gas-phase reaction CdMe2 + NH3 → CdMe(NH2) + CH4 / CCSD(T)//PBE0-D3(BJ) (remark: not checked against measurements) / reaction enthalpy at 298 K -20.0 kJ mol⁻¹